With r2SCAN + T-matrix and Boltzmann transport, we obtain for substitutional gold on the gallium site in gallium arsenide (charge -2, no free-carrier scattering, 1e20 defects/cm³) (remark: this method missed its lab check on dopants that give free carriers; the defect's scattering is probably a little low) a mean defect scattering rate of 0.5 THz phonons of 0.081 ns⁻¹, a mean defect scattering rate of 1 THz phonons of 12 ns⁻¹, a mean defect scattering rate of 1.5 THz phonons of 38 ns⁻¹, a mean defect scattering rate of 2 THz phonons of 40 ns⁻¹, a mean defect scattering rate of 3 THz phonons of 63 ns⁻¹ and a mean defect scattering rate of 4 THz phonons of 16 ns⁻¹.

Calculations on MoCp(CO)2(NO) adsorbed on Mo(321) precovered with 1.8 (Cp) per nm² (1.67 nm² cell) with RPBE//rev-vdW-DF2 (remark: the same calculation in rev-vdW-DF2 missed its lab check on clean surfaces; an adsorbed state may be short-lived) yield an E_ads (negative if bound) of -2.16 eV.

With ωB97M-V//ωB97X-D3(BJ), we obtain for the gas-phase DEA reaction InF₂Br + e⁻ → InF₂⁻ + Br (remark: not checked against measurements) a thermochemical threshold E_th(0 K) of -0.10 eV.

Calculations on the dipolar dissociation (DD) channel e⁻ + SCl₃ → Cl⁻ + [SCl₂]⁺ + e⁻ (gas phase) with ωB97M-V//ωB97X-D3(BJ) (remark: not checked against measurements) yield a thermochemical threshold E_th(0 K) of 6.50 eV.